- Mg6BiSbN (F-43m, No. 216): PET-OMat-S (machine-learned potential) volume 20.4 Å³/atom
- Lu4NO3 (Pm-3m, No. 221): SevenNet-l3i5 (machine-learned potential) volume 12.8 Å³/atom
- Sr2Co3Sb4 (P-4m2, No. 115): DFT-HSE06 calculated band gap 0.00 eV
- CuZnS2 (P3m1, No. 156): SevenNet-l3i5 (machine-learned potential) lowest optical phonon at the zone centre (negative if imaginary) 64.25 cm⁻¹